crystal optics for second-harmonic generation (r²SCAN+rVV10's bands, shifted to HSE06's gap) run on Rb2(IO3)(NO3) (Cm), wavelength: 800 finished: birefringent walk-off at the best phase-matching orientation for a 800 nm pump = 3.5 deg, birefringence at a wavelength of 800 nm = 0.158, short-wavelength phase-matching limit of the SHG output = 313 nm
crystal optics for second-harmonic generation (r²SCAN+rVV10's bands, shifted to HSE06's gap) run on Sb2(NH3)O3 (P31m), wavelength: 800 finished: birefringent walk-off at the best phase-matching orientation for a 800 nm pump = 5.6 deg, birefringence at a wavelength of 800 nm = 0.174, short-wavelength phase-matching limit of the SHG output = 338 nm